compound, space group, system, method, remark, result
SiO2 on Si(001) (model 3), -, "Si atom (bonded to 3 Si at 2.31 to 2.38 Å; 0.0 Å from the defect's centre; 0.7 Å into the Si from the interface) at a Si dangling bond (backed by three Si, a centre of the Pb family) (charge -1; 0.7 Å into the Si from the interface) in a stack", PBEsol ΔSCF on HSE06 geometries, atoms' shifts narrowly missed their lab check; one small model of the interface; the frozen core made Si's shifts 12% too large in test molecules, "Si 2p chemical shift relative to the same atom in the absence of the defect -1.31 eV; Si 2p core-level shift in the initial-state approximation, with respect to the same atom in the absence of the defect -1.07 eV; ΔE_B^final(Si 2p), screening term only, vs. the same atom without the defect -0.24 eV"
HfO2/SiO2 bilayer on (001) silicon, -, "Si atom (bonded to 1 H at 1.55 Å, 2 O at 1.71 to 1.73 Å and 2 Si at 2.36 to 2.43 Å; bonded to the added H; 0.3 Å into the Si from the Si/SiO2 interface at the channel's upper face) at interstitial H (charge -1; 0.4 Å into the Si from the Si/SiO2 interface at the channel's upper face) in a stack", PBEsol ΔSCF on HSE06 geometries, atoms' shifts narrowly missed their lab check; one small model of the interface; the frozen core made Si's shifts 12% too large in test molecules, "Si 2p chemical shift relative to the same atom in the absence of the defect -1.03 eV; Si 2p core-level shift in the initial-state approximation, with respect to the same atom in the absence of the defect -0.97 eV; ΔE_B^final(Si 2p), screening term only, vs. the same atom without the defect -0.06 eV"
sinoite (disilicon dinitride oxide), -, "V_O–V_O center, charge +2, atom: Si with 3 N at 1.65 Å, 2.2 Å from the defect", PBEsol ΔSCF on r2SCAN geometries, such values missed their lab check; the frozen core may make Si's shifts 10 to 20% too large, change in silicon 2p binding energy from its perfect-crystal value 1.60 eV
model 2 of an amorphous SiO2 film on amorphous InGaZnO4, -, Si atom (bonded to 3 O at 1.62 to 1.64 Å and 1 In at 2.65 Å; 1.3 Å from the defect's centre; 1.2 Å into the amorphous SiO2 from the interface) at an O vacancy (charge 0; 0.4 Å into the amorphous SiO2 from the interface) in a stack, HSE06 ΔSCF, atoms' shifts narrowly missed their lab check; one small model of the interface; includes a wider rearrangement of the stack; the frozen core made Si's shifts 12% too large in test molecules, Si 2p chemical shift relative to the same atom in the absence of the defect -1.25 eV
c-silicon, -, "C_i–B_Si center, charge -1, atom: Si with 1 B at 2.03 Å and 3 Si at 2.34 to 2.39 Å, 2.0 Å from the defect", r2SCAN ΔSCF, such values missed their lab check; one k-point can split like atoms by about 0.3 eV; the frozen core may make Si's shifts 10 to 20% too large, change in silicon 2p binding energy from its perfect-crystal value -0.55 eV; initial-state term of ΔE_B(Si 2p) (defective minus perfect crystal) -0.55 eV; ΔE_B(Si 2p) due to final-state effects (vs. the pristine host) 0.00 eV
alpha-quartz silica, -, "V_Si–As_Si center, charge -3, atom: Si with 5 O at 1.63 to 1.83 Å, 1.8 Å from the defect", r2SCAN ΔSCF, such values missed their lab check; an unsure alignment; the frozen core may make Si's shifts 10 to 20% too large, change in silicon 2p binding energy from its perfect-crystal value -2.35 eV; initial-state term of ΔE_B(Si 2p) (defective minus perfect crystal) -2.14 eV
Si3N4 on the polar faces of GaN, -, Si atom (bonded to 3 N at 1.73 to 2.10 Å and 1 Ga at 2.52 Å; 2.5 Å from the defect's centre; 1.7 Å into the amorphous Si3N4 from the interface at the Ga face (0001) of GaN) at a Ga dangling bond (backed by three N) (charge -1; 0.5 Å into the GaN from the interface at the Ga face (0001) of GaN) in a stack, PBEsol ΔSCF on HSE06 geometries, atoms' shifts narrowly missed their lab check; one small model of the interface; the defect has rebonded away from its first site; the frozen core made Si's shifts 12% too large in test molecules, "Si 2p chemical shift relative to the same atom in the absence of the defect -1.31 eV; Si 2p core-level shift in the initial-state approximation, with respect to the same atom in the absence of the defect -0.98 eV; ΔE_B^final(Si 2p), screening term only, vs. the same atom without the defect -0.33 eV"
zinc-blende SiGe, F-43m, "P on Ge's site next to interstitial O, an ordered alloy, charge +1, atom: Si with 1 O at 1.60 Å, 1 P at 2.32 Å and 2 Ge at 2.39 Å, 1.6 Å from the defect", r2SCAN ΔSCF, such values missed their lab check; one k-point can split like atoms by about 0.3 eV; the frozen core may make Si's shifts 10 to 20% too large, change in silicon 2p binding energy from its perfect-crystal value 1.19 eV; initial-state term of ΔE_B(Si 2p) (defective minus perfect crystal) 0.81 eV; ΔE_B(Si 2p) due to final-state effects (vs. the pristine host) 0.38 eV